Compound; Functional; Remark; Result
crystalline Pt3Sc on amorphous Al2O3; r2SCAN; a learned potential made the glass; "workfunction of the detached gate metal 3.959 eV; rigid work of separation 2.670 J/m2"
Im-3m Cr(111) on C2/m NbTe2(20-1); r2SCAN+rVV10; -; "work of separation 1.65 J/m2; shortest interatomic distance across the interface 2.56 Å; contact potential difference Φ(Cr) − Φ(NbTe2) -1.23 eV"
cubic NbN(100) on top of orthorhombic GdScO3(100); r2SCAN+rVV10 with HSE06 band edges; "this method failed a lab check: a barrier's change between two metals on one substrate; 4f levels left out"; "n-type Schottky barrier height 2.21 eV; p-type Schottky barrier height 4.08 eV"
crystalline Ti3MoC4 on amorphous HfO2; r2SCAN; "a learned potential made the glass; this method failed its lab check"; metal gate effective work function 4.475 eV